DFT results

Q: What does PBEsol on HSE06 geometries give for the titanium-fluorine pair (Ti(Si)–Fᵢ) in 4H-SiC in P6₃mc (4H polytype, charge 0, spin 1/2, on the quasi-cubic site of Si, about Cs symmetry, nucleus: Ti with 1 F at 1.87 Å, 4 C at 1.99 to 2.20 Å and 3 Si at 2.53 to 2.58 Å, part of the defect and with the most spin) (remark: not checked against measurements; this charge is never the stable one)?
A: The e²qQ/h of ⁴⁷Ti is -16.1 MHz.

Task: estimate the DD-PBE0 on HSE06 geometries result for the titanium-zinc pair (Ti(Al)–Zn(Al)) in AlN (charge +1, spin 1/2, about Cs symmetry, nucleus: Ti with 4 N at 1.89 to 1.93 Å, part of the defect, 4.95 Å from the atom with the most spin) (remark: not checked against measurements).
Answer: e²qQ/h of ⁴⁷Ti 11.6 MHz